Computed values

a-InGaZnO (In:Ga:Zn = 1:4:1), O atom (bonded to 2 Ga and 1 Zn; 3.71 Å from the defect) at interstitial H (charge +1; as a hydroxyl; nearest metals Ga at 2.4 Å, Ga at 2.4 Å, Ga at 2.8 Å, Zn at 3.0 Å and Ga at 3.1 Å) by LAK on r2SCAN geometries (remark: such values missed their lab check; a learned potential made the glass) => oxygen-17 quadrupolar coupling C_Q 4.89 MHz